First-principles data

Formula; Symmetry; System; Method; Remark; Isotropic ⁶⁹Ga hyperfine coupling a [MHz]; Axial ⁶⁹Ga hyperfine coupling b (A∥ = a + 2b) [MHz]
wurtzite GaN; P63mc; K on Ga's site, charge -1, spin 1/2, about Cs symmetry, nucleus: Ga with 4 N at 1.94 to 1.95 Å, 3.27 Å from the atom with the most spin; r2SCAN on HSE06 geometries; "the isotropic part lacks core polarization; in a test radical the isotropic part was over 25% off the all-electron value"; -6.07; 0.56